DFT results

According to DFT-r2SCAN, Sr2MgZn (No. 123) has an average Bader volume per Sr atom of 23.8 Å^3, an average Bader volume per Mg atom of 44.5 Å^3 and an average Bader volume per Zn atom of 39.4 Å^3.
According to DFT-r2SCAN, LuAP (LuAlO3) (No. 140) has an average Bader volume per Lu atom of 11.7 Å^3, an average Bader volume per Al atom of 3.0 Å^3 and an average Bader volume per O atom of 11.5 Å^3.
According to DFT-r2SCAN, Sr2Pd3CuAl4 (No. 115) has an average Bader volume per Sr atom of 18.4 Å^3, an average Bader volume per Pd atom of 31.4 Å^3, an average Bader volume per Cu atom of 21.8 Å^3 and an average Bader volume per Al atom of 11.5 Å^3.
At the r²SCAN+rVV10 level, Cs2TlPCl6 (Fm-3m) shows an average Bader volume per Cs atom of 39.8 Å^3, an average Bader volume per Tl atom of 27.2 Å^3, an average Bader volume per P atom of 12.2 Å^3 and an average Bader volume per Cl atom of 31.4 Å^3.
At the DFT-r2SCAN level, Rh14IrZn (No. 38) shows an average Bader volume per Rh atom of 13.9 Å^3, an average Bader volume per Ir atom of 15.8 Å^3 and an average Bader volume per Zn atom of 9.9 Å^3.
At the DFT-r2SCAN level, La2RhAg (No. 160) shows an average Bader volume per La atom of 24.9 Å^3, an average Bader volume per Rh atom of 29.9 Å^3 and an average Bader volume per Ag atom of 34.9 Å^3.
According to DFT-r2SCAN, Hf2TaFe5B2 (P4/mbm) has an average Bader volume per Hf atom of 12.1 Å^3, an average Bader volume per Ta atom of 14.0 Å^3, an average Bader volume per Fe atom of 12.4 Å^3 and an average Bader volume per B atom of 8.8 Å^3.
According to DFT-r2SCAN, Nb6Mo5Si (No. 71) has an average Bader volume per Nb atom of 14.9 Å^3, an average Bader volume per Mo atom of 18.1 Å^3 and an average Bader volume per Si atom of 18.4 Å^3.